r²SCAN run on Heusler Pd₂TiAl(111) slab in Fm-3m, no. 225 finished: γ_surf = 1.77 J/m2
r²SCAN run on Mo₂GaC MAX phase(20-21) slab in P6₃/mmc, no. 194 finished: γ_surf = 1.86 J/m2
r²SCAN run on Y₁₂BiTa₃O₂₈(101) slab in P2, no. 3 finished: γ_surf = 0.99 J/m2
r2SCAN+rVV10 run on Zr₂Be₁₇(11-23) slab in R-3m, no. 166 finished: γ_surf = 3.00 J/m2